- ZrTeSe4 (C2/m): HSE06 computed bandgap 1.0 eV
- C24H28B2N16O2Sr (P-1): HSE06 computed bandgap 5.5 eV
- Gd3CeN4 (P2/c): HSE06 computed bandgap 0.0 eV
- FeCoP6 (C2/m): HSE06 computed bandgap 0.0 eV
- Y4Ga6Al7 (Im-3m): r2SCAN computed bandgap 0.0 eV
- HfSc3K3Se8 (R-3m): HSE06 computed bandgap 2.0 eV
- NpLaLi2O2Se2 (P4mm): HSE06 computed bandgap 2.3 eV
- CdVCl4 (C2/m): r²SCAN+U+rVV10 computed bandgap 2.6 eV